Calculated properties

A tungsten dopant on a silicon site (WSi) in sinoite (Si2ON2) was studied in hybrid DFT (HSE06) (remark: spin-orbit coupling matters here, and is left out; less sure for a partly filled d or f shell; the host's gap may be too narrow), where its transition level above valence band (+2/+1) equals 1.54 eV, its transition level below conduction band (+2/+1) equals 5.05 eV, its transition level above valence band (+1/0) equals 3.00 eV and its transition level below conduction band (+1/0) equals 3.59 eV.

Within r2SCAN with HSE06 band edges + a polaron self-interaction correction, a boron dopant on a hafnium site (BHf) in ZrHfO4 (No. 2) (alloy with an ordered atomic arrangement) (remark: the host's gap may be too narrow; the carriers probably lie mostly on the host's atoms; this method missed its lab check) is found to have a transition level above valence band (0/-1) of 1.11 eV and a transition level below conduction band (0/-1) of 4.27 eV.

A carbon–carbon defect pair (CAl–CAl) in sapphire (Al2O3) (minimum-energy configuration at every charge state) was studied in HSEsol (remark: not checked against measurements), where its transition level above valence band (+4/+3) equals 0.02 eV, its pressure coefficient of the transition level's height above the valence band (+4/+3) equals -17 meV/GPa and its pressure coefficient of the transition level's depth below the conduction band (+4/+3) equals 67 meV/GPa.

As substitutional at the S site of freestanding single-layer 2H-MoS2 was studied in dielectric-dependent range-separated hybrid r2SCAN (remark: such values missed their lab check), where its transition level above valence band (+1/0) equals 0.12 eV, its transition level below conduction band (+1/0) equals 2.64 eV, its transition level relative to the vacuum level (+1/0) equals -6.54 eV, its transition level above valence band (0/-1) equals 0.98 eV, its transition level below conduction band (0/-1) equals 1.77 eV and its transition level relative to the vacuum level (0/-1) equals -5.68 eV.